Computed values

Ba₂PbPdO₄ [I4/mmm] was studied in HSE06 (remark: doubtful: it includes the strain energy of another functional's geometry), where its mixing energy relative to Ba₃PdO₄ and Pb₃PdO₄ in the I4/mmm structure equals -79.71 meV/atom.